Computed values

[DFT-r2SCAN] non-crystalline In–Ga–Zn oxide with [In]:[Ga]:[Zn] = 1:1:2, O atom (bonded to 3 In; 3.20 Å from the defect) at an O vacancy (charge +2; the missing O was bonded to 2 In and 1 Ga; nearest metals In at 2.3 Å, In at 2.3 Å, Ga at 3.2 Å, Ga at 3.3 Å and Ga at 3.3 Å) (remark: such values missed their lab check; a learned potential made the glass; includes a lasting rearrangement of the glass): quadrupole coupling C_Q of ¹⁷O = 4.52 MHz, field-gradient asymmetry η = 0.44
[r2SCAN on HSE06 geometries] 4H-SiC, carbon vacancy defect paired with a vanadium-on-silicon substitution, 4H polytype, charge 0, spin 1/2, on the hexagonal site of C and the hexagonal site of Si, about Cs symmetry, nucleus: C with 3 Si at 1.86 to 1.89 Å and 1 V at 2.05 Å, 2.05 Å from the atom with the most spin, mean of 2 alike (remark: in a test radical the isotropic part was over 25% off the all-electron value): isotropic ¹³C hyperfine coupling a = -17.2 MHz, axial ¹³C hyperfine coupling b (A∥ = a + 2b) = -0.50 MHz
[RPBE on r2SCAN+rVV10 geometries] Pca2_1 Hf₀.₅Zr₀.₅O₂(111) ferroelectric capacitor with Rh(111) electrodes under short-circuit boundary conditions, 6 cation planes thick, ordered alloy, fcc Rh strained to fit the film, abrupt single-domain model, polarization counted from cubic fluorite, with 1/2 O removed and 1/2 F added for each outermost cation at its top interface, polarized toward the top interface (remark: not checked against measurements): shift of the top interface's electron barrier from the stoichiometric interface's = -0.15 eV
[HSE06 on r2SCAN geometries] amorphous InGaZnO4, In atom (neighbours O at 2.09, 2.12, 2.14 and 2.20 Å; nearest metal Zn at 3.14 Å; 1.98 Å from the defect) at an O vacancy holding one H (charge 0; as H on metal; the missing O was bonded to 2 In and 1 Zn; nearest metals In at 2.0 Å, In at 2.0 Å, Zn at 2.2 Å, Ga at 2.9 Å and Ga at 3.0 Å) (remark: not checked against measurements; a learned potential made the glass; it may ionize in a larger cell; this method's Ga and In couplings were 30 to 70% too small in two measured radicals; the isotropic part lacks core polarization; this form is never the stable one in HSE06): isotropic ¹¹⁵In hyperfine coupling = 1432 MHz, principal ¹¹⁵In hyperfine value (smallest in size) = 1387 MHz, principal ¹¹⁵In hyperfine value (middle in size) = 1393 MHz, principal ¹¹⁵In hyperfine value (largest in size) = 1515 MHz
[DFT-r2SCAN] RuAl (CsCl prototype) with Ru replaced by Mn at the Σ5 [001](210) STGB, solute coverage of 0.84 nm⁻² (remark: not checked against measurements): segregation energy from the same sort of site in bulk RuAl (negative if bound) (most stable site) = -0.62 eV
[LAK on r2SCAN geometries] non-crystalline In–Ga–Zn oxide with [In]:[Ga]:[Zn] = 5:1:3, In atom (bonded to 5 O; to 4 O without the defect; 3.30 Å from the defect) at an O vacancy (charge +2; the missing O was bonded to 2 In and 2 Zn; nearest metals Zn at 2.4 Å, In at 2.6 Å, Zn at 2.6 Å, In at 2.7 Å and In at 3.3 Å) (remark: such values missed their lab check, which had only other elements; a learned potential made the glass; includes a lasting rearrangement of the glass): quadrupole coupling C_Q of ¹¹⁵In = 202 MHz
[r2SCAN with HSE06 band edges + a polaron self-interaction correction] MgZn7Se8 [F-43m], Bi on Mg's site, an ordered alloy (remark: spin-orbit coupling matters here, and is left out; the host's gap may be too narrow): transition level above valence band (+1/0) = 2.07 eV, transition level below conduction band (+1/0) = 0.43 eV
[DFT-PBEsol] manganese adatom on rhodium (111) (remark: the same calculation in r2SCAN+rVV10 missed its lab check on barriers): hopping diffusion barrier in the easiest direction = 0.140 eV
[ωB97M-V//r2SCAN+rVV10] hydroxylated bixbyite In₂O₃(111), OH_br density = 3.4 nm⁻² (br = bridging), reaction O-InMe(dmp)* + H2O → O-In(OH)(dmp)* + CH4 (co-reactant's ligand exchange; following O-H* + InMe2(dmp) → O-InMe(dmp)* + CH4; the grafted In is bonded to one O and one OH of the surface; dmp = 3-dimethylaminopropyl), slab model with a 1.78 nm² lateral cell (remark: not checked against measurements): adsorption energy before reaction (negative if bound) = -1.08 eV, reaction energy (from the separated reactants to the separated products) = -0.64 eV, reaction energy (from the separated reactants to the separated products, at the best site found) = -0.87 eV, reaction energy (from the separated reactants to the adsorbed products, before desorption) = -0.90 eV, desorption energy of the gaseous product = 0.25 eV
[r2SCAN ΔSCF on r2SCAN+rVV10 geometries] uncovered (111) face of copper, C atom (bonded to 3 H and C; one of 2 alike) of intact adsorbed SiH3(NEt2), coverage = 1.14/nm2 (remark: not checked against measurements): initial-state part of the C 1s shift (relative to C bonded to 3 H and C in gaseous SiH3(NEt2), after adding the adsorbate-free surface's work function) = 1.22 eV
[r2SCAN+rVV10] cristobalite-like GeSe₂ [No. 122], copper-on-germanium substitution (CuGe): distance from the Cu atom to its nearest neighbour, Se (charge +2) = 2.39 Å, displacement of the Cu atom from the lattice site (charge +2) = 1.87 Å, distance from the Cu atom to its nearest neighbour, Se (charge -2) = 2.37 Å, displacement of the Cu atom from the lattice site (charge -2) = 0.02 Å, distance from the Cu atom to its nearest neighbour, Se (charge -3) = 2.37 Å, displacement of the Cu atom from the lattice site (charge -3) = 0.03 Å
[r2SCAN+rVV10//rev-vdW-DF2] CF₃C(O)CC(CF₃)O on Ir(100) (remark: the same calculation in rev-vdW-DF2 missed its lab check): formation energy (against H2O(g), CH4(g), HF(g) and H2(g)) = 8.51 eV
[G₀W₀@r2SCAN + r2SCAN relaxation energies] Al7BN8 [Cm], Ce on B's site, an ordered alloy (remark: less sure for a partly filled d or f shell; the host's gap may be too narrow; a doubtful quasiparticle; not converged with the cell's size; not checked against measurements): transition level above valence band (+1/0) = 2.54 eV
[rev-vdW-DF2//r2SCAN+rVV10] otherwise H-covered Si(110), reaction I* + H* → HI(g) (recombinative desorption) at two bonded surface atoms (Si-I and Ge-H), 1.25 nm² cell (remark: not checked against measurements): reaction energy (to the separated products) = 2.46 eV, reaction energy (to the adsorbed products, before desorption) = 2.15 eV, desorption energy of the gaseous product = 0.31 eV
[ωB97M-V//r2SCAN+rVV10] (111) surface of SrF₂, reaction Sr(OiPr)* + F* → Sr vacancy + SrF(OiPr)(g) at a top Sr atom (originally bonded to 7 F), periodic surface cell, 1.29 nm² in area (remark: not checked against measurements): desorption energy of the etch product = 6.88 eV
[PBEsol on rescaled r2SCAN geometries] VC [No. 225], O trapped at a vacancy of C, oxygen absorbed from gaseous O₂ at a site bordered by 6 V, counting the cost of creating the vacancy by moving one C to its elemental phase (remark: not checked against measurements; run without spin, though r2SCAN would give the crystal moments): solution energy (without zero-point energy) = -3.20 eV, solution energy (with zero-point energy from r2SCAN) = -3.19 eV
[r2SCAN+rVV10] α-cristobalite SiO2(101) with 4.9 single silanols per nm², reaction O-SiMe2(NMe2)* + O → O-SiOMe(NMe2)* + Me (ligand's substitution by a radical; following O-H* + SiMe2(NMe2)2 → O-SiMe2(NMe2)* + HNMe2; the grafted Si is bonded to one O of the surface), 1.63 nm² cell: zero-point correction to the reaction energy (from the separated reactants to the separated products) = -0.10 eV
[r2SCAN ΔSCF on r2SCAN+rVV10 geometries] bare TiN(100), Si atom (in Cl3Si; bonded to 3 Cl, and to Ti of the surface) of the adsorbed product of the step SiCl3* → SiCl2* + Cl* (earlier: Si2Cl6 dissociates at its bond to SiCl3; SiCl3 = trichlorosilyl), coverage 0.86 per nm² (remark: not checked against measurements; the program warned about the relaxation's electronic state; the product may have lower forms): core-level Si 2p3/2 binding-energy shift (relative to Si bonded to 3 Cl and Si in gaseous Si2Cl6, after adding the adsorbate-free surface's work function) = -4.57 eV, initial-state part of the Si 2p3/2 shift (relative to Si bonded to 3 Cl and Si in gaseous Si2Cl6, after adding the adsorbate-free surface's work function) = -2.47 eV, final-state (screening) part of the Si 2p3/2 shift (relative to Si bonded to 3 Cl and Si in gaseous Si2Cl6, after adding the adsorbate-free surface's work function) = -2.10 eV
[DFT-HSE06] monoclinic HfO₂ [No. 14], copper interstitial paired with a strontium-on-hafnium substitution (Cuᵢ–Sr_Hf), charge +2, spin 1/2, about C1 symmetry, nucleus: Sr with 7 O at 2.28 to 2.53 Å, part of the defect, 2.37 Å from the atom with the most spin: net f spin on the atom (in its PAW sphere) = 0.002 electrons
[r2SCAN+rVV10] Si₃₂P₄O₇₄ supercell representing PSG with Si/P = 8, reaction Si-O + H2S → Si-SH + H-O of one molecule with one Si-O bond, before the molecule approaches to attack Si with 4 O neighbours, at one 1.62 Å bond chosen for a low-lying transition state, the departing O joined to 2 Si at 132° to the bond (remark: the glass is a bond-switching model): Bader charge of the attacked Si = 3.27 e, Bader charge of the leaving O = -1.62 e
[DFT-PBEsol] rutile TiO2 with 1 Er for Ti and 1 Ta for Ti in 16 formula units, lowest arrangement found, stress-free, space group Cm (remark: not checked against measurements; the rutile cell can't hold a distortion that may lower it): lowest zone-center optical phonon (48-atom cell, no LO-TO splitting) = 39 cm-1, highest zone-center optical phonon (48-atom cell, no LO-TO splitting) = 821 cm-1
[DD-r2SCAN] Si, substitutional selenium atom paired with a substitutional gallium atom (SeSi–GaSi), μ_tot(q = +1) = 0 μB, μ_tot(q = 0) = 1 μB (remark: such values missed their lab check): emission width at 0 K (electron capture at charge +1) = 0.06 eV, emission width at 0 K (hole capture at charge 0) = 0.07 eV
[DFT-r2SCAN] ZrSiO₄ [No. 141], nitrogen-on-oxygen substitution paired with a lanthanum-on-zirconium substitution (NO–LaZr), minimum-energy configuration at every charge state (remark: the spin is unsure; the supercell may bias an open shell's anisotropy; not checked against measurements): slope of the formation energy with tensile biaxial strain in the (001) plane (charge 0) = -372 meV/%, slope of the formation energy with tensile strain under uniaxial stress along [100] (charge 0, minimum over orientations) = -201 meV/%, slope of the formation energy with tensile strain under uniaxial stress along [100] (charge 0, maximum over orientations) = -154 meV/%
[HSE06 on r2SCAN geometries] amorphous In-Ga-Zn oxide (In:Ga:Zn = 1:3:6), Zn atom (bonded to 4 O; to 5 O without the defect; 3.09 Å from the defect) at an O vacancy (charge +2; the missing O was bonded to 1 In and 3 Zn; nearest metals Zn at 2.0 Å, Zn at 2.0 Å, In at 2.4 Å, Zn at 2.5 Å and Zn at 2.9 Å) (remark: such values missed their lab check; a learned potential made the glass): quadrupole coupling C_Q of ⁶⁷Zn = 30.6 MHz